{"compound": "rhombohedral RbZn2BO3H2", "space_group": "R32", "method": "SevenNet-0 (machine-learned potential)", "remark": "doubtful: it relaxed to a cell whose proportions differ from the given one's by over 8%", "lowest optical phonon at the zone centre (negative if imaginary) [cm⁻¹]": 35.81}